Simulation summary

Q: What does PET-OMAD-S (machine-learned potential) give for ordered Zr$_2$Se$_{0.5}$S$_{0.5}$ (space group C2/m)?
A: The polycrystalline shear wave velocity is 2.760 km s⁻¹ and the elastic-constant Debye temperature T$_D$ is 335.8 K.

Q: What does PET-MAD-S 1.6 (machine-learned potential) give for C$_2$NTa$_3$ (space group Ama2)?
A: The polycrystalline shear wave velocity is 3.312 km s⁻¹ and the elastic-constant Debye temperature T$_D$ is 480.6 K.